First-principles data

PRuSc (#189) by r²SCAN => formation energy per atom -1.3 eV/atom
FePTi (#62) by r²SCAN => formation energy per atom -1.0 eV/atom